{"compound": "gaseous Ga(tBu)2", "system": "name: bis(tert-butyl)gallium", "method": "ωB97M-V//ωB97X-D3(BJ)", "Ga 4p share of the orbital emptied by vertical ionization [%]": 46, "C 2p share of the orbital emptied by vertical ionization [%]": 23, "Ga 4s share of the orbital emptied by vertical ionization [%]": 17, "H 1s share of the orbital emptied by vertical ionization [%]": 6, "share of the orbital emptied by vertical ionization that lies outside the free atoms' occupied shells [%]": 6, "root-mean-square radius of the orbital emptied by vertical ionization [Å]": 2.1}